{"formula": "FePd5Si3", "sg": "Amm2", "xc": "DFT-r2SCAN", "net magnetic moment [μB per atom]": 0.21}
{"formula": "Ba3Cu3Ge20", "sg": "Pm-3n", "xc": "DFT-r2SCAN", "net magnetic moment [μB per atom]": 0.00}
{"formula": "BaZn2S3", "sg": "Pca21", "xc": "DFT-r2SCAN", "net magnetic moment [μB per atom]": 0.00}
{"formula": "Co5Al2Te3", "sg": "P63/mmc", "xc": "r2SCAN+rVV10", "remark": "the magnetic order is undecided", "net magnetic moment [μB per atom]": 0.61}